{"formula": "single W adatom on Cu(111) with Ti in a quarter of its top layer", "xc": "transition-state theory on PBEsol with r2SCAN+rVV10's prefactor", "remark": "not checked against measurements; the adatom is metastable, as it's lower once it enters or rearranges the surface; the added element's arrangement is assumed", "rate per path of hopping in the easiest direction (25 °C) [s⁻¹]": 3.4e+10}
{"formula": "one Mo adatom on the Au(111) surface biaxially compressed by 3%", "xc": "transition-state theory on r2SCAN+rVV10", "remark": "not checked against measurements; the adatom is metastable, as it's lower once it enters or rearranges the surface; only a scale, as the barrier is under 3 kT", "rate per path of hopping in the easiest direction (25 °C) [s⁻¹]": 6e+11, "rate per path of hopping in the easiest direction (100 °C) [s⁻¹]": 7.4e+11, "rate per path of hopping in the easiest direction (250 °C) [s⁻¹]": 9.5e+11, "rate per path of hopping in the easiest direction (400 °C) [s⁻¹]": 1.1e+12}
{"formula": "a single Re adatom on Pt(111)", "xc": "transition-state theory on RPBE with r2SCAN+rVV10's prefactor", "remark": "the same calculation in r2SCAN+rVV10 missed its lab check on barriers", "rate per path of hopping in the easiest direction (25 °C) [s⁻¹]": 21000, "rate per path of hopping in the easiest direction (100 °C) [s⁻¹]": 1e+06, "rate per path of hopping in the easiest direction (250 °C) [s⁻¹]": 8.7e+07, "rate per path of hopping in the easiest direction (400 °C) [s⁻¹]": 1e+09}
{"formula": "Cl adatom on single-layer 1T-ZrS₂", "xc": "transition-state theory on rev-vdW-DF2", "remark": "the same calculation in r2SCAN+rVV10 missed its lab check on barriers; the prefactor is assumed, and may be tenfold off", "rate per path of hopping in the easiest direction (25 °C) [s⁻¹]": 4.7e+06, "rate per path of hopping in the easiest direction (100 °C) [s⁻¹]": 1e+08, "rate per path of hopping in the easiest direction (250 °C) [s⁻¹]": 3.5e+09, "rate per path of hopping in the easiest direction (400 °C) [s⁻¹]": 2.7e+10}
{"formula": "single Zr atom adsorbed on Al(111)", "xc": "transition-state theory on RPBE with r2SCAN+rVV10's prefactor", "remark": "the same calculation in r2SCAN+rVV10 missed its lab check on barriers", "rate per path of hopping in the easiest direction (25 °C) [s⁻¹]": 4.9e+10}
{"formula": "one Au adatom on the Ag(111) surface biaxially compressed by 3%", "xc": "transition-state theory on PBEsol with r2SCAN+rVV10's prefactor", "remark": "not checked against measurements; only a scale, as the barrier is under 3 kT", "rate per path of hopping in the easiest direction (25 °C) [s⁻¹]": 9.6e+10, "rate per path of hopping in the easiest direction (100 °C) [s⁻¹]": 1.6e+11, "rate per path of hopping in the easiest direction (250 °C) [s⁻¹]": 2.7e+11, "rate per path of hopping in the easiest direction (400 °C) [s⁻¹]": 3.7e+11}
{"formula": "a single S adatom on bare TaC(100)", "xc": "transition-state theory on rev-vdW-DF2 with r2SCAN+rVV10's prefactor", "remark": "the same calculation in r2SCAN+rVV10 missed its lab check on barriers", "rate per path of hopping in the easiest direction (25 °C) [s⁻¹]": 770000, "rate per path of hopping in the easiest direction (100 °C) [s⁻¹]": 1.6e+07, "rate per path of hopping in the easiest direction (250 °C) [s⁻¹]": 5.3e+08, "rate per path of hopping in the easiest direction (400 °C) [s⁻¹]": 3.7e+09}
{"formula": "single Cr atom adsorbed on Rh(100)", "xc": "transition-state theory on r2SCAN+rVV10", "remark": "this method missed its lab check on barriers; the program warned about an electronic state; functionals disagree on its spin", "rate per path of hopping in the easiest direction (25 °C) [s⁻¹]": 85, "rate per path of hopping in the easiest direction (100 °C) [s⁻¹]": 12000, "rate per path of hopping in the easiest direction (250 °C) [s⁻¹]": 3.2e+06, "rate per path of hopping in the easiest direction (400 °C) [s⁻¹]": 7.2e+07}
{"formula": "single Au atom on bare low-quartz SiO₂(0001) whose surface is closed by siloxane bridges", "xc": "transition-state theory on r2SCAN+rVV10", "remark": "this method missed its lab check on barriers; the prefactor is assumed, and may be tenfold off; only a scale, as the barrier is under 3 kT", "rate per path of hopping in the easiest direction (25 °C) [s⁻¹]": 7.9e+11, "rate per path of hopping in the easiest direction (100 °C) [s⁻¹]": 1.5e+12, "rate per path of hopping in the easiest direction (250 °C) [s⁻¹]": 3.4e+12, "rate per path of hopping in the easiest direction (400 °C) [s⁻¹]": 5.6e+12}
{"formula": "single Ni atom adsorbed on Fe(100)", "xc": "transition-state theory on RPBE", "remark": "the same calculation in r2SCAN+rVV10 missed its lab check on barriers", "rate per path of hopping in the easiest direction (25 °C) [s⁻¹]": 0.0010, "rate per path of hopping in the easiest direction (100 °C) [s⁻¹]": 1.3, "rate per path of hopping in the easiest direction (250 °C) [s⁻¹]": 4700, "rate per path of hopping in the easiest direction (400 °C) [s⁻¹]": 430000}
{"formula": "single Co adatom on Ta(110) with Ru in a quarter of its top layer", "xc": "transition-state theory on PBEsol with r2SCAN+rVV10's prefactor", "remark": "not checked against measurements; the added element's arrangement is assumed", "rate per path of hopping in the easiest direction (25 °C) [s⁻¹]": 2.0, "rate per path of hopping in the easiest direction (100 °C) [s⁻¹]": 590, "rate per path of hopping in the easiest direction (250 °C) [s⁻¹]": 380000, "rate per path of hopping in the easiest direction (400 °C) [s⁻¹]": 1.4e+07}
{"formula": "a single Pd adatom on bare anatase TiO2(101)", "xc": "transition-state theory on HSE06//r2SCAN+rVV10 with r2SCAN+rVV10's prefactor", "remark": "the same calculation in r2SCAN+rVV10 missed its lab check on barriers; only a scale, as the barrier is under 3 kT", "rate per path of hopping in the easiest direction (25 °C) [s⁻¹]": 3.9e+12, "rate per path of hopping in the easiest direction (100 °C) [s⁻¹]": 4.5e+12, "rate per path of hopping in the easiest direction (250 °C) [s⁻¹]": 5.3e+12, "rate per path of hopping in the easiest direction (400 °C) [s⁻¹]": 5.8e+12}
{"formula": "P adatom on single-layer 1T-HfS₂", "xc": "transition-state theory on PBEsol", "remark": "the same calculation in r2SCAN+rVV10 missed its lab check on barriers; the prefactor is assumed, and may be tenfold off", "rate per path of hopping in the easiest direction (25 °C) [s⁻¹]": 1.2e+10, "rate per path of hopping in the easiest direction (100 °C) [s⁻¹]": 5.2e+10, "rate per path of hopping in the easiest direction (250 °C) [s⁻¹]": 3.1e+11}
{"formula": "Sn adatom on bare MgO(100)", "xc": "transition-state theory on HSE06//r2SCAN+rVV10 with r2SCAN+rVV10's prefactor", "remark": "the same calculation in r2SCAN+rVV10 missed its lab check on barriers; assumes that the spin changes freely along the path", "rate per path of hopping in the easiest direction (25 °C) [s⁻¹]": 0.59, "rate per path of hopping in the easiest direction (100 °C) [s⁻¹]": 170, "rate per path of hopping in the easiest direction (250 °C) [s⁻¹]": 110000, "rate per path of hopping in the easiest direction (400 °C) [s⁻¹]": 4e+06}
{"formula": "a single N adatom on bare RuAl(110)", "xc": "transition-state theory on RPBE with rev-vdW-DF2's prefactor", "remark": "the same calculation in r2SCAN+rVV10 missed its lab check on barriers", "rate per path of hopping in the easiest direction (25 °C) [s⁻¹]": 8.7e-07, "rate per path of hopping in the easiest direction (100 °C) [s⁻¹]": 0.0057, "rate per path of hopping in the easiest direction (250 °C) [s⁻¹]": 130, "rate per path of hopping in the easiest direction (400 °C) [s⁻¹]": 33000}
{"formula": "single phosphorus adatom on the clean (001) face of tetragonal W₂N isostructural with β-Mo₂N", "xc": "transition-state theory on RPBE with rev-vdW-DF2's prefactor", "remark": "the same calculation in r2SCAN+rVV10 missed its lab check on barriers; the surface is metastable, as it has a lower form", "rate per path of hopping in the easiest direction (25 °C) [s⁻¹]": 8.3e-23, "rate per path of hopping in the easiest direction (100 °C) [s⁻¹]": 9.4e-16, "rate per path of hopping in the easiest direction (250 °C) [s⁻¹]": 1e-07, "rate per path of hopping in the easiest direction (400 °C) [s⁻¹]": 0.0029}
{"formula": "one Au adatom on the Ir(111) surface biaxially compressed by 3%", "xc": "transition-state theory on r2SCAN+rVV10", "remark": "not checked against measurements; only a scale, as the barrier is under 3 kT", "rate per path of hopping in the easiest direction (400 °C) [s⁻¹]": 9e+10}
{"formula": "single In atom adsorbed on Nb(110)", "xc": "transition-state theory on RPBE with r2SCAN+rVV10's prefactor", "remark": "the same calculation in r2SCAN+rVV10 missed its lab check on barriers", "rate per path of hopping in the easiest direction (25 °C) [s⁻¹]": 5.6e+10}
{"formula": "a single W adatom on two layers of pseudomorphic Pd on Ru(0001)", "xc": "transition-state theory on RPBE", "remark": "not checked against measurements; the added element's arrangement is assumed; the prefactor is assumed, and may be tenfold off", "rate per path of hopping in the easiest direction (25 °C) [s⁻¹]": 6.3e+09, "rate per path of hopping in the easiest direction (100 °C) [s⁻¹]": 3.2e+10, "rate per path of hopping in the easiest direction (250 °C) [s⁻¹]": 2.1e+11, "rate per path of hopping in the easiest direction (400 °C) [s⁻¹]": 6.6e+11}
{"formula": "a single Pb adatom on Hf(0001)", "xc": "transition-state theory on r2SCAN+rVV10 with PBEsol's prefactor", "remark": "this method missed its lab check on barriers; the slab's magnetism may be an artefact", "rate per path of hopping in the easiest direction (25 °C) [s⁻¹]": 2.2e+09, "rate per path of hopping in the easiest direction (100 °C) [s⁻¹]": 7.7e+09, "rate per path of hopping in the easiest direction (250 °C) [s⁻¹]": 3.3e+10}
{"formula": "a single Co adatom on Mo(110) with Pd in a quarter of its top layer", "xc": "transition-state theory on PBEsol with r2SCAN+rVV10's prefactor", "remark": "not checked against measurements; functionals disagree on its spin; the added element's arrangement is assumed", "rate per path of hopping in the easiest direction (25 °C) [s⁻¹]": 0.0022, "rate per path of hopping in the easiest direction (100 °C) [s⁻¹]": 2.4, "rate per path of hopping in the easiest direction (250 °C) [s⁻¹]": 7100, "rate per path of hopping in the easiest direction (400 °C) [s⁻¹]": 600000}
{"formula": "a single Mo adatom on Ti(0001) under 1.5% of biaxial compression", "xc": "transition-state theory on r2SCAN+rVV10 with PBEsol's prefactor", "remark": "not checked against measurements; functionals disagree on its spin; only a scale, as the barrier is under 3 kT", "rate per path of hopping in the easiest direction (25 °C) [s⁻¹]": 4.8e+11, "rate per path of hopping in the easiest direction (100 °C) [s⁻¹]": 6.2e+11, "rate per path of hopping in the easiest direction (250 °C) [s⁻¹]": 8.3e+11, "rate per path of hopping in the easiest direction (400 °C) [s⁻¹]": 9.8e+11}
{"formula": "single Mo atom adsorbed on the pristine β-Si₃N₄(0001) surface", "xc": "transition-state theory on r2SCAN+rVV10", "remark": "this method missed its lab check on barriers; the search for paths was incomplete; a lower route may have been missed; the surface is metastable, as it has a lower form", "rate per path of hopping in the easiest direction (25 °C) [s⁻¹]": 9.4e-32, "rate per path of hopping in the easiest direction (100 °C) [s⁻¹]": 5.6e-23, "rate per path of hopping in the easiest direction (250 °C) [s⁻¹]": 5.6e-13, "rate per path of hopping in the easiest direction (400 °C) [s⁻¹]": 2e-07}
{"formula": "isolated Cr atom on 2×1-reconstructed Si(100) with each dimer atom capped by one Cl", "xc": "transition-state theory on rev-vdW-DF2 with r2SCAN+rVV10's prefactor", "remark": "the same calculation in r2SCAN+rVV10 missed its lab check on barriers; the adatom is metastable, as it's lower once it enters or rearranges the surface; only a scale, as the barrier is under 3 kT", "rate per path of hopping in the easiest direction (400 °C) [s⁻¹]": 6.4e+10}